Calculated properties

Hf3TaAl2C2 (P3m1), neutral Hf vacancy (site 1 of 3), 32-atom cell by DFT (r2SCAN) -> mean outward shift of the defect site's first shell of neighbours 0.090 Å, largest shift of a host atom 0.090 Å
BiTeY2 (R-3m, No. 166), neutral tellurium monovacancy, 28-atom cell by DFT (r2SCAN) -> mean outward shift of the defect site's first shell of neighbours -0.050 Å, largest shift of a host atom 0.056 Å
Ca2Ga3InRh4 (P-4m2, No. 115), neutral gallium monovacancy (5-fold site), 30-atom cell by DFT (r2SCAN) -> mean outward shift of the defect site's first shell of neighbours -0.469 Å, largest shift of a host atom 1.334 Å
PtAgCu6 (P4/mmm), neutral Pt-on-Ag antisite, 32-atom cell by DFT (r2SCAN) -> mean outward shift of the defect site's first shell of neighbours -0.020 Å, largest shift of a host atom 0.025 Å